Computed values

According to HSE06 hybrid DFT, an O vacancy with added F near the interface of SiO2 on the polar faces of 4H-SiC (5.0 Å into the amorphous SiO2 from interface 1, the Si face, (0001), of 4H-SiC against SiO2) (remark: one site in one model) has a total spin magnetization in charge state +1 of 0.00 μB, a distance from the F atom to its nearest bonded neighbor, Si, in the +1 charge state of 1.756 Å and a q_IAO(F), charge state +1 of -0.45 e. According to HSE06 hybrid DFT, N_O near the a-HfO2/a-InGa3Zn2O8 interface (z = 0.1 Å into a-InGa3Zn2O8 (z = 0 at interface 1), bonding neighbors: 2 Hf, 1 In) (remark: one site in one model) has a total spin magnetization in charge state +4 of 1 μB, a distance from the N atom to its nearest bonded neighbor, O, in the +4 charge state of 1.293 Å, a q_IAO(N), charge state +4 of 0.09 e and a largest Hirshfeld atomic magnetic moment, on N, in charge state +4 of 0.46 μB. At the HSE06 hybrid DFT level, an O vacancy with added F near the interface of monoclinic HfO2(001) on amorphous SiO2 (5.9 Å into the monoclinic HfO2 from interface 1) (remark: one site in one model) shows a total spin magnetization in charge state +1 of 0.00 μB, a distance from the F atom to its nearest bonded neighbor, Hf, in the +1 charge state of 2.147 Å and a q_IAO(F), charge state +1 of -0.47 e. According to HSE06 hybrid DFT, substitutional In on the Si site near the a-SiO2/a-InGaZnO4 interface, model 2 (a-SiO2 side, 3.0 Å from interface 1, site with 4 O nearest neighbors) (remark: one site in one model) has a total spin magnetization in charge state 0 of 1 μB, a distance from the In atom to its nearest bonded neighbor, O, in the 0 charge state of 1.964 Å, a q_IAO(In), charge state 0 of 1.39 e and a largest Hirshfeld atomic magnetic moment, on O, in charge state 0 of 0.65 μB. According to HSE06 hybrid DFT, O_i near the SiO2/Si(001) interface in model 3 (d = 2.4 Å from interface 1 into a-SiO2, bonding: 2 Si (q = 0), 2 Si (q = -2)) (remark: one site in one model; the defect moves or rebonds away from this site; its depth differs with its charge) has a total spin magnetization in charge state -1 of 1 μB, a distance from the O atom to its nearest bonded neighbor, Si, in the -1 charge state of 1.580 Å, a q_IAO(O), charge state -1 of -0.90 e and a largest Hirshfeld atomic magnetic moment, on O, in charge state -1 of 0.81 μB. According to HSE06 hybrid DFT, interstitial H near the interface of Al2O3 on cation-terminated In0.5Ga0.5As(001) (4.3 Å into the In0.5Ga0.5As from interface 1, the upper cation-terminated (001) face of In0.5Ga0.5As against Al2O3, bonded to 1 As at charge +1, bonded to 1 Ga at charge -1) (remark: one site in one model) has a total spin magnetization in charge state -1 of 0.00 μB, a distance from the H atom to its nearest bonded neighbor, Ga, in the -1 charge state of 1.631 Å and a q_IAO(H), charge state -1 of -0.18 e.